Simulation summary

Within r2SCAN with semicore states, a Zn atom (bonded to 4 O at 1.90 to 1.99 Å) (the higher in coupling of 2 such) in amorphous In-Zn mixed oxide with a molar In-to-Zn ratio of 1:2 (no defects, quench #5) (remark: such values missed their lab check; a learned potential made the glass) is found to have a ⁶⁷Zn quadrupolar coupling constant C_Q of 13.4 MHz.
Within DD-r2SCAN, a hafnium dopant on an aluminum site paired with a missing nitrogen atom (Hf_Al–v_N) in aluminium nitride (total magnetization (μB): 1 for q = +3, 0 for q = +2) (remark: the pair isn't bound at some charges; such values missed their lab check) is found to have a Franck–Condon relaxation energy in charge state +3 after a vertical transition from charge state +2 of 1.07 eV, a Huang–Rhys factor on the q = +3 potential energy surface, starting from the q = +2 structure of 30, an effective vibrational energy ħΩ of the charge +3 state along the +3/+2 configuration coordinate of 31 meV, a Franck–Condon relaxation energy in charge state +2 after a vertical transition from charge state +3 of 1.09 eV, a Huang–Rhys factor on the q = +2 potential energy surface, starting from the q = +3 structure of 28 and an effective vibrational energy ħΩ of the charge +2 state along the +3/+2 configuration coordinate of 34 meV.
Within harmonic transition-state theory on optB88-vdW//rev-vdW-DF2, the reaction MoF2* → MoF* + F* on Si-terminated Mo5Si3(110) (remark: the same calculation in rev-vdW-DF2 missed its lab check on barriers; no saddle, as the path falls straight to the products) is found to have a log10 of the forward rate coefficient in s⁻¹ at 200 °C of 12.2, a log10 of the forward rate coefficient in s⁻¹ at 300 °C of 12.3, a log10 of the forward rate coefficient in s⁻¹ at 400 °C of 12.3 and a log₁₀(k_−1/s⁻¹), reverse step, per site with θ = 1 for each reacting adsorbate, T = 300 °C of 8.3.
the transition state for the gas-phase protolysis reaction NbF₅ + CH₃CH₂OH → Nb(CH₃CH₂O)F₄ + HF (reaction path with 2S+1 = 1) was studied in ωB97X-D3(BJ), where its breaking Nb–F bond length equals 2.22 angstrom, its Nb–F Mayer BO (bond being broken) equals 0.40, its breaking H–O bond length equals 1.30 angstrom, its H–O Mayer BO (bond being broken) equals 0.34, its forming Nb–O bond length equals 2.01 angstrom and its Mayer bond order of the incipient Nb···O bond equals 0.71.